DFT results

| crystal | symmetry | functional | result | expt. |
|---|---|---|---|---|
| HfF4 | C2/c | r²SCAN shifted to the HSE06 gap | refractive index at 589 nm for light polarized at 55° to a 1.56; refractive index at 589 nm for light polarized along b 1.60; refractive index (589 nm, 19° from c) 1.60 | - |
| La3ZnAlS7 | P63 | r²SCAN shifted to the HSE06 gap | refractive index for 589 nm light polarised normal to the c axis 2.60; refractive index n$_c$ at 589 nm 2.49 | - |
| NaCdZn$_2$F$_7$ | Imma | r²SCAN shifted to the HSE06 gap | n$_a$(589 nm) 1.50; refractive index at 589 nm for light polarized along b 1.50; refractive index n$_c$ at 589 nm 1.49 | - |
| AcI$_3$ | P6$_3$/m | r²SCAN+rVV10 shifted to the HSE06 gap | refractive index for 589 nm light polarised normal to the c axis 2.24; refractive index n$_c$ at 589 nm 2.29 | - |
| C$_{36}$H$_{36}$N$_2$O$_3$Zn | C2 | r²SCAN+rVV10 shifted to the HSE06 gap | refractive index at 589 nm for light polarized along b 1.75; refractive index at 589 nm for light polarized at 39° to a 1.90; refractive index (589 nm, 24° from c) 2.39 | - |
| Ca2ThH8 | Immm | r²SCAN shifted to the HSE06 gap | n$_a$(589 nm) 2.52; refractive index at 589 nm for light polarized along b 2.42; refractive index n$_c$ at 589 nm 2.38 | - |
| Ca3Mn(SO4)2(OH)6·3H2O | P63/mmc | r²SCAN+U shifted to the HSE06 gap | refractive index for 589 nm light polarised normal to the c axis 1.66; refractive index n$_c$ at 589 nm 1.69 | Ca3Mn(SO4)2(OH)6(H2O)3 (despujolsite, P-62c): refractive index = 1.656 (single crystal, at 589 nm, in the basal plane), refractive index = 1.682 (single crystal, at 589 nm, along c) |
| RbLiPm$_2$Se$_4$ | Cmcm | r²SCAN+rVV10 shifted to the HSE06 gap | n$_a$(589 nm) 2.63; refractive index at 589 nm for light polarized along b 2.53; refractive index n$_c$ at 589 nm 2.56 | - |
| SrCaCuO$_3$ | Imm2 | r²SCAN shifted to the HSE06 gap | n$_a$(589 nm) 1.88; refractive index at 589 nm for light polarized along b 2.76; refractive index n$_c$ at 589 nm 2.03 | - |
| Fr$_2$KTaTe$_4$ | I$\bar{4}$2m | r²SCAN+rVV10 shifted to the HSE06 gap | refractive index for 589 nm light polarised normal to the c axis 2.78; refractive index n$_c$ at 589 nm 2.61 | - |
| Cs$_2$Ag$_2$HfS$_4$ | C222 | r²SCAN+rVV10 shifted to the HSE06 gap | n$_a$(589 nm) 2.28; refractive index at 589 nm for light polarized along b 2.21; refractive index n$_c$ at 589 nm 2.28 | - |
| Sr$_2$La$_3$PaN$_6$ | C2/m | r²SCAN shifted to the HSE06 gap | refractive index (589 nm, 18° from c) 2.93; refractive index at 589 nm for light polarized along b 3.07; refractive index at 589 nm for light polarized at 38° to a 3.28 | - |
| BiInGeO$_5$ | C2/c | r²SCAN shifted to the HSE06 gap + SOC | refractive index at 589 nm for light polarized at 11° to a 2.18; refractive index (589 nm, 34° from c) 2.22; refractive index at 589 nm for light polarized along b 2.23 | - |
| CsF$_4$ | P2$_1$/c | r²SCAN shifted to the HSE06 gap | refractive index (589 nm, 32° from c) 1.37; refractive index at 589 nm for light polarized along b 1.70; refractive index at 589 nm for light polarized at 10° to a 2.19 | - |
| Cm(OH)$_3$ | P6$_3$/m | r²SCAN shifted to the HSE06 gap | refractive index for 589 nm light polarised normal to the c axis 1.82; refractive index n$_c$ at 589 nm 1.84 | - |
| K$_3$Ni$_2$Cl$_7$ | I4/mmm | r²SCAN+U shifted to the HSE06 gap | refractive index for 589 nm light polarised normal to the c axis 1.80; refractive index n$_c$ at 589 nm 1.78 | - |
| 3c-Fe$_7$Se$_8$ | - | r²SCAN shifted to the HSE06 gap | refractive index for 589 nm light polarised normal to the c axis 4.05; refractive index n$_c$ at 589 nm 4.23 | - |
| Mg$_3$Mn$_2$Si$_4$O$_{14}$ | C2/c | r²SCAN+U shifted to the HSE06 gap | 589 nm index of refraction with vibration direction approximately normal to (100) 1.72; refractive index at 589 nm for light polarized along b 1.72; refractive index (589 nm, 4° from c) 1.78 | - |
| Ga$_2$Te$_3$ | P2$_1$/c | r²SCAN+rVV10 shifted to the HSE06 gap | refractive index at 589 nm for light polarized nearly perpendicular to the ab plane 3.23; refractive index at 589 nm for light polarized along b 3.52; refractive index at 589 nm for light polarized at 7° to a 3.74 | - |
| C$_{12}$H$_{15}$N$_3$O | P$\bar{1}$ | r²SCAN+rVV10 shifted to the HSE06 gap | refractive index (589 nm, 39° from c) 1.70; refractive index at 589 nm for light polarized at 33° to b 1.78; refractive index at 589 nm for light polarized at 36° to a 1.80 | - |
| Ba13Sn8Si6As22 | I-42m | r²SCAN+rVV10 shifted to the HSE06 gap | refractive index for 589 nm light polarised normal to the c axis 4.26; refractive index n$_c$ at 589 nm 4.08 | - |
| K$_2$Ga$_2$Se$_3$ | C2/m | r²SCAN+rVV10 shifted to the HSE06 gap | n$_a$(589 nm) 2.52; refractive index at 589 nm for light polarized along b 2.53; refractive index n for 589 nm light polarised normal to (001) 2.65 | - |
| Tl3RuCl7 | Cm | r²SCAN+rVV10 shifted to the HSE06 gap | refractive index (589 nm, 4° from c) 3.38; 589 nm index of refraction with vibration direction approximately normal to (100) 2.19; refractive index at 589 nm for light polarized along b 2.66 | - |
| Fe$_2$O(CO$_3$)$_2$ | C2/c | r²SCAN+U+rVV10 shifted to the HSE06 gap | refractive index at 589 nm for light polarized at 4° to a 1.82; refractive index at 589 nm for light polarized along b 1.82; refractive index at 589 nm for light polarized nearly perpendicular to the ab plane 1.93 | - |